orthorhombic W₇Ag(100) surface (Cmmm), 7.9 Å thick film by r2SCAN => DOS near EF (about ±0.2 eV) 0.710 states/eV per atom
MnFeCoNi (P3m1) by PET-OMat-S (machine-learned potential) => cell volume per atom 10.5 Å³ per atom
tetragonal Hf₂Si (I4/mcm) by WC => DOS near EF (about ±0.4 eV) 0.421 states/eV per atom
Zr5TiN6 (P-3m1), neutral O interstitial, 36-atom cell, from the pure elements by HSE06 (remark: doubtful: it includes the strain energy of another functional's geometry) => energy of formation -0.55 eV
orthorhombic ScAgGa(100) surface (Immm), 6.7 Å thick film by r2SCAN => work function Φ 4.25 eV
luzonite (Cu₃AsS₄), Bi_S, on 1 of 16 sublattice sites by r2SCAN => ΔE_sub 1.74 eV
tetragonal Au₈Sb(110) surface (I4/mmm), 12.6 Å thick film by SevenNet-l3i5 (machine-learned potential) => surface energy σ 0.80 J/m2
monoclinic HCuOF (P2₁/c), neutral V_F, 32-atom host supercell, chemical potentials taken from the elemental phases by r2SCAN+D4 => energy of formation 3.84 eV
monoclinic PtPd₄Bi (C2/m), Sn_Bi, on 1 of 6 sublattice sites by r2SCAN => unit cell dimension a 4.937 Å, lattice parameter b 8.564 Å, cell parameter along the c axis 4.891 Å, average of the 12 shortest interatomic distances from the doping site 2.814 Å, atomic volume change ΔΩ/Ω0 -0.794 %
trigonal Zr₆RhSb₂ (P31m), Pb_Sb, on 1 of 6 sublattice sites by LDA => DOS near EF (about ±0.4 eV) 0.907 states/eV per atom
hexagonal Mg₃Rh₂NiIn₃ (P6̄2m) by PBEsol => DOS near EF (about ±0.4 eV) 0.455 states/eV per atom
monoclinic Mg₂TaN₃(010) surface (C2/m), 13.9 Å thick film by r2SCAN => ionization energy 4.66 eV